Calculated properties

Compound, System, Theory, Remark, Overall reaction energy per atom removed [eV]
(111)-oriented SrF2 surface, "reaction Sr* + 2 F* + 2 pyridine(g) → Sr vacancy + SrF2(py)2(g) (py = pyridine) at a top Sr atom (originally bonded to 7 F), 1.29 nm² supercell", RPBE//r²SCAN+rVV10, not checked against measurements, 3.70
"fluorinated α-Al2O3(0001), with 10.2 F per nm²", "reaction Al* + 3 F* + 3 CF3COOH(g) → Al vacancy + Al(CF3COO)3(g) + 3 HF(g) at a top Al atom (originally bonded to 3 F and 3 O), in a rebuilt form of the surface, 1.37 nm² cell", HSE06-D3(BJ)//r²SCAN+rVV10, "r2SCAN+rVV10 missed its lab check on which materials etch; the surface has many rebuilt forms, and lower ones may exist", 4.52